Simulation summary

| compound | system | functional | remark | result |
|---|---|---|---|---|
| gas-phase protolytic ligand exchange between TaCl5 and HN(CH3)2 forming Ta(N(CH3)2)Cl4 and HCl | - | CCSD(T)//ωB97X-D3(BJ) | the same calculation in ωB97M-V missed its lab check on activation energies; its basis overbinds saddles with such heavy atoms, so the barrier is probably too low | activation enthalpy at 298 K (from separated reactants, singlet path) 23.8 kJ/mol |
| the gas-phase oxidative addition RhCl(CO)2 + NH3 → RhH(NH2)Cl(CO)2 | - | PW6B95-D3(BJ)//ωB97X-D3(BJ) | the same calculation in ωB97M-V missed its lab check on activation energies | activation enthalpy at 298 K (from separated reactants, singlet path) 60.9 kJ/mol |
| gas-phase protolysis Ir(C2H4)2Cp + HCOOH → Ir(C2H4)2(HCOO) + CpH | - | r²SCAN-D4//ωB97X-D3(BJ) | the same calculation in ωB97M-V missed its lab check on activation energies; the saddle lies below the separated products | activation enthalpy at 298 K (from separated reactants, singlet path) 73.9 kJ/mol |
| the gas-phase reaction BH2(NEt2) → BH + HNEt2 | - | CCSD(T)//PBE0-D3(BJ) | not checked against measurements; the saddle lies below the separated products | activation enthalpy at 298 K (one step) 433.7 kJ/mol |
| the gas-phase reaction CoCp(CO) + Si(OH)2(OSiH3)2 → CoH(OSi(OH)(OSiH3)2)Cp(CO) | second reactant: a molecular model of a geminal silanol; surface modeled: silica | PW6B95-D3(BJ)//ωB97X-D3(BJ) | not checked against measurements | activation enthalpy at 298 K (from separated reactants, triplet path) 114.2 kJ/mol |
| gas-phase reaction Hf(N(CH3)2)4 → Hf(CH3NCH2)(N(CH3)2)2 + HN(CH3)2 | - | PBE0-D3(BJ) | the same calculation in ωB97M-V missed its lab check on main-group barriers; the saddle lies below the separated products | activation enthalpy at 298 K (one step) 145.0 kJ/mol; activation entropy at 298 K and 1 bar (one step) -16 J/(mol K) |
| gas-phase reaction In(OEt)3 → InH(OEt)2 + MeCHO | - | PBE0-D3(BJ) | not checked against measurements | activation enthalpy at 298 K (one step) 121.4 kJ/mol; activation entropy at 298 K and 1 bar (one step) -3 J/(mol K) |
| gas-phase reaction SnMe3(NMe2) → SnHMe3 + MeN=CH2 | - | ωB97M(2)//PBE0-D3(BJ) | not checked against measurements | activation enthalpy at 298 K (one step) 258.3 kJ/mol |
| the gas-phase protolysis Ti(N(CH3)2)4 + N2H4 → Ti(N(CH3)2)3(NH2NH) + HN(CH3)2 | - | PW6B95-D3(BJ)//ωB97X-D3(BJ) | the same calculation in ωB97M-V missed its lab check on activation energies | activation enthalpy at 298 K (from separated reactants, singlet path) 30.8 kJ/mol |
| protonolysis reaction WOCl4(g) + CH3OH(g) → WO(CH3O)Cl3(g) + HCl(g) | - | CCSD(T)//ωB97X-D3(BJ) | the same calculation in ωB97M-V missed its lab check on activation energies; its basis overbinds saddles with such heavy atoms, so the barrier is probably too low | activation enthalpy at 298 K (from separated reactants, singlet path) -9.4 kJ/mol |
| protonolysis reaction HfCl4(g) + HCOOH(g) → Hf(HCOO)Cl3(g) + HCl(g) | - | ωB97M-V//ωB97X-D3(BJ) | this method missed its lab check on activation energies | activation enthalpy at 298 K (from separated reactants, singlet path) 2.6 kJ/mol |
| gas-phase reaction GaEt3 → GaHEt2 + C2H4 | - | r²SCAN-D4//PBE0-D3(BJ) | the same calculation in ωB97M-V missed its lab check | activation enthalpy at 298 K (one step) 123.3 kJ/mol |